C₉H₁₀NO₉Sm [P-1, No. 2] was studied in r2SCAN+rVV10, where its in-plane electron effective mass equals 28 mₑ, its electron DOS effective mass equals 10 mₑ, its effective conduction band density of states (300 K) equals 8.4e+20 cm^-3, its energy of the next conduction band above the lowest one equals 0.00 eV, its mdh* equals 19 mₑ and its Nv at 300 K equals 2.1e+21 cm^-3. Within r2SCAN, Cu3Au5 [P4/mmm] is found to have a ρλ along the worst axis of 10.3 ×10⁻¹⁶ Ω m². Sc₄HfN₄ [R-3m, No. 166] was studied in r2SCAN, where its elastic stiffness C11 equals 377 GPa, its elastic stiffness C12 equals 88.7 GPa, its elastic stiffness C13 equals 65.5 GPa, its elastic stiffness C33 equals 302 GPa, its elastic stiffness C44 equals 54.6 GPa and its elastic stiffness C14 equals -11.2 GPa. YAu2Zn3 [P6/mmm] was studied in r2SCAN, where its ρλ along the worst axis equals 19.1 ×10⁻¹⁶ Ω m². Within r2SCAN, Y3Pt4Si6 [P21/m] is found to have a DOS at the Fermi level (SOC included) of 0.32 per eV per atom and a cohesive energy including spin-orbit coupling of 5.77 eV atom⁻¹. CuHgNiF₆ [P4₂nm, No. 102] was studied in r2SCAN+U, where its shortest Cu–F distance equals 1.92 angstrom, its shortest Ni–F distance equals 1.96 angstrom and its shortest Hg–F distance equals 2.19 angstrom. Within r2SCAN+rVV10, CaZn2(BO3)2 [P-3] is found to have an atomic volume of 12 Å³/atom. BiCuMgS₃ [P2₁/m, No. 11] was studied in r2SCAN, where its distance to the convex hull equals 78 meV per atom, its crystal binding energy relative to isolated atoms equals 3.51 eV atom⁻¹, its density equals 5.43 g/cm^3 and its ΔHf (incl. SOC) equals -0.668 eV atom⁻¹.